Formula; Symmetry; System; Theory; Remark; Result
Mo2 O11 Ta2; #166; -; r2SCAN+rVV10; -; E_form -2.56 eV/atom
Sc3Nb3C5; Cm; -; r2SCAN; -; mean atomic volume 13.0 Å³/atom
Ag31 Cu1 O32 S8 Te8; #146; gap: HSE06, wavelength: 589, thickness: 500; an independent-particle absorption spectrum (r2SCAN, shifted to HSE06's gap); -; "computed optical absorption edge minus bandgap 0.69 eV; refractive index at 589 nm 2.64; birefringence Δn at 589 nm 0.010"
As1 La5 Se4; #139; -; r2SCAN+rVV10; -; E_form -2.21 eV/atom
Mn1 O14 Ti1 V4; #2; -; r2SCAN+U; the magnetic order is undecided; magnetization M 0.15 μB per atom
Ge1 In3 Ir5 Pt1 S4; #3; -; HSE06; -; mean atomic volume 17.8 Å³/atom
As1 Ge16 N31 Zn16; #1; -; HSE06; -; computed bandgap energy 2.48 eV
Y2Pd2O5; P42/m; -; HSE06; -; computed bandgap energy 2.99 eV